Within HSE06 on r²SCAN geometries, an In atom (neighbours O at 2.09, 2.14, 2.22, 2.22, 2.37 and 2.42 Å; nearest metal Ga at 3.03 Å; 4.07 Å from the defect) at an O vacancy with one H 2.9 Å away (charge 0; as H on metal; the missing O was bonded to 3 In and 1 Ga; the metals nearest to the vacant site are In at 1.8 Å, In at 2.2 Å, Ga at 2.2 Å, In at 3.4 Å and In at 3.6 Å) in amorphous form of InGaZnO4 (remark: not checked against measurements; a learned potential made the glass; it may ionize in a larger cell; this method's Ga and In couplings were 30 to 70% too small in two measured radicals; the isotropic part lacks core polarization; this form is never the stable one in HSE06) is found to have a Fermi contact term for ¹¹⁵In of 48.6 MHz, a ¹¹⁵In HFCC (smallest-magnitude principal component) of 47.3 MHz, a ¹¹⁵In A-tensor principal value (middle by absolute value) of 47.7 MHz and a principal value of A(¹¹⁵In) with the largest magnitude of 50.9 MHz.